Calculated properties

At the PBEsol on HSE06 geometries level, a pair made of H at an interstitial site and H at an interstitial site (H$_{\mathrm{i}}$–H$_{\mathrm{i}}$) in α-quartz SiO$_2$ (charge -1, spin 1/2, about C2 symmetry, nucleus: Si with 4 O at 1.58 to 1.63 Å, 2.71 Å from the atom with the most spin, mean of 2 alike) (remark: this charge is never the stable one; the isotropic part lacks core polarization) shows an isotropic ²⁹Si hyperfine parameter A$_{iso}$ of -2.90 MHz and a silicon-29 dipolar hyperfine coupling constant (A∥ − A$_{iso}$)/2 of -0.51 MHz. According to DD-PBE0 on HSE06 geometries, O on C's site next to interstitial O in 4H-SiC (P63mc) (4H polytype, charge +1, spin 1/2, on the hexagonal site of C, about Cs symmetry, nucleus: Si with 4 C at 1.87 to 1.89 Å, 2.98 Å from the atom with the most spin) (remark: this charge is never the stable one; the isotropic part lacks core polarization) has an isotropic ²⁹Si hyperfine parameter A$_{iso}$ of -28.6 MHz and a silicon-29 dipolar hyperfine coupling constant (A∥ − A$_{iso}$)/2 of -2.90 MHz.